Calculated properties

When the point defect Zr<sub>La</sub> (site 1 of 2) in orthorhombic La<sub>3</sub>Ru [Pnma, no. 62] (8.33% Zr doping) is calculated with HISS, the density of states within about 0.4 eV of the Fermi energy is 0.841 states/eV per atom.
We ran GGA-PBEsol on the point defect Cu<sub>Sn</sub><sup>0</sup> (5-fold site) in monoclinic Au<sub>2</sub>CuSn<sub>4</sub> [C2/m, no. 12] (supercell size: 28 atoms) and found that its density of states within about 0.4 eV of the Fermi energy is 0.388 states/eV per atom.
We ran r²SCAN on δ-Al3Ni2 [P-3m1] and found that its density of states within about 0.4 eV of the Fermi energy is 0.269 states/eV per atom.
We ran r²SCAN on the point defect Zr<sub>Eu</sub> in tetragonal EuCuOSe [P4/nmm, no. 129] (1/8 substitution) and found that its density of states within about 0.4 eV of the Fermi energy is 0.618 states/eV per atom, its spin polarization near E<sub>F</sub> is 70.93 %, its net spin magnetisation per cell is 43.57 μ_B and its maximum atom-resolved spin moment is 6.119 μ_B.
When tetragonal Ta<sub>8</sub>Se<sub>3</sub>S [I4mm, no. 107] is calculated with r²SCAN+D3(BJ), the density of states within about 0.4 eV of the Fermi energy is 0.535 states/eV per atom and the energy of mixing ΔE<sub>mix</sub> (reference states: Ta<sub>2</sub>Se and Ta<sub>2</sub>S, both in space group P4/nmm) is 3.410 meV per atom.
We ran GGA-PBEsol on the point defect Pt<sub>Fe</sub><sup>0</sup> in tetragonal FePt<sub>4</sub>Ni<sub>3</sub> [I4/mmm, no. 139] (supercell size: 32 atoms) and found that its density of states within about 0.4 eV of the Fermi energy is 1.263 states/eV per atom, its spin polarization near E<sub>F</sub> is -27.99 %, its net spin magnetisation per cell is 22.57 μ_B and its maximum atom-resolved spin moment is 3.120 μ_B.
We ran GAM on a neutral Hf vacancy in Hf2Ti3Rh [R-3m] (24-atom cell) and found that its density of states within about 0.4 eV of the Fermi energy is 1.382 states/eV per atom.
We ran HSE06 on the point defect In<sub>Zn</sub> (next to 4 Hf, 4 Y and 3 Zn) in rhombohedral Y<sub>2</sub>Hf<sub>3</sub>Zn<sub>2</sub> [R3m, no. 160] (1/8 substitution) and found that its density of states within about 0.4 eV of the Fermi energy is 0.546 states/eV per atom.
When the point defect V<sub>Ag</sub><sup>0</sup> in tetragonal Pd<sub>5</sub>Ag<sub>2</sub>Te [I4mm, no. 107] (supercell size: 32 atoms) is calculated with r²SCAN, the density of states within about 0.4 eV of the Fermi energy is 0.440 states/eV per atom.
We ran MGGAC on the point defect V<sub>Se</sub><sup>0</sup> (site 2 of 4) in triclinic Hf<sub>4</sub>SSe<sub>4</sub>Te<sub>3</sub> [P1, no. 1] (supercell size: 24 atoms) and found that its density of states within about 0.4 eV of the Fermi energy is 0.272 states/eV per atom.
We ran GGA-PBEsol on the point defect Li<sub>Si</sub> (site 2 of 3) in beta′-Mg<sub>9</sub>Si<sub>5</sub> (1/10 substitution) and found that its density of states within about 0.4 eV of the Fermi energy is 0.251 states/eV per atom.
When the point defect V<sub>Ta</sub><sup>0</sup> in tetragonal CaTaPd<sub>6</sub> [P4/mmm, no. 123] (supercell size: 32 atoms) is calculated with r²SCAN (remark: doubtful), the density of states within about 0.4 eV of the Fermi energy is 0.656 states/eV per atom.